Simulation summary

According to r2SCAN with spin–orbit coupling, free holes in Sr3WN4 (Pmn21, orthorhombic) has a Seebeck coefficient at 900 K and a carrier concentration of 1e+18 cm⁻³ of 804 uV/K, a Seebeck coefficient at 900 K and a carrier concentration of 1e+19 cm⁻³ of 605 uV/K, a Seebeck coefficient at 900 K and a carrier concentration of 1e+20 cm⁻³ of 408 uV/K and a Seebeck coefficient at 900 K and a carrier concentration of 1e+21 cm⁻³ of 221 uV/K. According to r2SCAN with spin–orbit coupling, mobile electrons in La5GaTe8 (I-4, tetragonal) (remark: The undoped crystal's own electrons and holes change the coefficient by 10 μV/K or more up to 10¹⁸ per cm³ at 900 K, and the second set's often at heavier doping and lower temperature too. Those values hang on the gap, and on giving electrons and holes the same relaxation time. r2SCAN usually makes a gap too narrow. HSE06 gives these bands a gap of 1.38 eV) has a Seebeck coefficient at 900 K and a carrier concentration of 1e+18 cm⁻³ of -637 uV/K, a Seebeck coefficient at 900 K and a carrier concentration of 1e+19 cm⁻³ of -475 uV/K, a Seebeck coefficient at 900 K and a carrier concentration of 1e+20 cm⁻³ of -290 uV/K and a Seebeck coefficient at 900 K and a carrier concentration of 1e+21 cm⁻³ of -149 uV/K. At the r2SCAN with spin–orbit coupling level, holes in Sr2Bi2O2S3 (C2/m) shows a Seebeck coefficient at 900 K and a carrier concentration of 1e+18 cm⁻³ of 641 uV/K, a Seebeck coefficient at 900 K and a carrier concentration of 1e+19 cm⁻³ of 445 uV/K, a Seebeck coefficient at 900 K and a carrier concentration of 1e+20 cm⁻³ of 258 uV/K and a Seebeck coefficient at 900 K and a carrier concentration of 1e+21 cm⁻³ of 102 uV/K. According to HSE06 with spin–orbit coupling, mobile electrons in CdTe (P6422, hexagonal) has a Seebeck coefficient at 900 K and a carrier concentration of 1e+18 cm⁻³ of -313 uV/K and a Seebeck coefficient at 900 K and a carrier concentration of 1e+19 cm⁻³ of -144 uV/K. According to r2SCAN with spin–orbit coupling, electrons in Ca2NH (Fd-3m) has a Seebeck coefficient at 900 K and a carrier concentration of 1e+18 cm⁻³ of -709 uV/K, a Seebeck coefficient at 900 K and a carrier concentration of 1e+19 cm⁻³ of -511 uV/K, a Seebeck coefficient at 900 K and a carrier concentration of 1e+20 cm⁻³ of -315 uV/K and a Seebeck coefficient at 900 K and a carrier concentration of 1e+21 cm⁻³ of -136 uV/K. According to HSE06 with spin–orbit coupling, mobile electrons in MgZnTe2 (Pmn21, orthorhombic) has a Seebeck coefficient at 900 K and a carrier concentration of 1e+18 cm⁻³ of -422 uV/K, a Seebeck coefficient at 900 K and a carrier concentration of 1e+19 cm⁻³ of -237 uV/K and a Seebeck coefficient at 900 K and a carrier concentration of 1e+20 cm⁻³ of -141 uV/K. At the HSE06 with spin–orbit coupling level, free holes in CaBiO3 (R3, rhombohedral) (remark: The holes are so heavy that they may hop rather than move in bands, which the calculation assumes) shows a Seebeck coefficient at 900 K and a carrier concentration of 1e+18 cm⁻³ of 847 uV/K, a Seebeck coefficient at 900 K and a carrier concentration of 1e+19 cm⁻³ of 648 uV/K, a Seebeck coefficient at 900 K and a carrier concentration of 1e+20 cm⁻³ of 450 uV/K and a Seebeck coefficient at 900 K and a carrier concentration of 1e+21 cm⁻³ of 249 uV/K. At the r2SCAN with spin–orbit coupling level, electrons in Al2GeTe4 (I-4) (remark: The undoped crystal's own electrons and holes change the coefficient by 10 μV/K or more up to 10¹⁸ per cm³ at 600 K and up to 10¹⁹ at 900 K, and the second set's often at heavier doping and lower temperature too. Those values hang on the gap, and on giving electrons and holes the same relaxation time. r2SCAN usually makes a gap too narrow. HSE06 gives these bands a gap of 0.88 eV) shows a Seebeck coefficient at 900 K and a carrier concentration of 1e+18 cm⁻³ of -2 uV/K, a Seebeck coefficient at 900 K and a carrier concentration of 1e+19 cm⁻³ of -301 uV/K, a Seebeck coefficient at 900 K and a carrier concentration of 1e+20 cm⁻³ of -256 uV/K and a Seebeck coefficient at 900 K and a carrier concentration of 1e+21 cm⁻³ of -107 uV/K.